DFT results

1. Al2SnSe2S2 (C2/c): GGA-PBEsol B0 26 GPa
2. BiCoO₃ (R3c): r²SCAN B0 140 GPa
3. PaHfO₄ (P2/c): r²SCAN B0 158 GPa
4. NaY₂Al₇C₇ (P6₃/mmc): r²SCAN B0 130 GPa
5. BiGaO₄ (P2/c): r²SCAN B0 174 GPa
6. CeSi (Cmcm): r²SCAN B0 65 GPa
7. KErTe₂ (R3̄m): r2SCAN+rVV10 B0 33 GPa
8. Ba₂CoO₄ (P2₁/c): r2SCAN+U B0 65 GPa